## single-layer α-In$_2$Se$_3$, at -4% biaxial strain, uniform polarization reversal at fixed lattice, starting with the fourfold metal below and sixfold above, s is the path length over all atoms
r2SCAN+rVV10 results
remark: not checked against measurements
height of the middle anion above the metals' mean at s = 0.39 Å: 0.37 Å
height of the middle anion above the metals' mean at s = 0.9 Å: 0.32 Å
height of the middle anion above the metals' mean at s = 1.31 Å: 0.25 Å
height of the middle anion above the metals' mean at s = 1.72 Å: 0.16 Å
height of the middle anion above the metals' mean at s = 2.18 Å: 0.05 Å
height of the middle anion above the metals' mean at s = 2.59 Å: 0.00 Å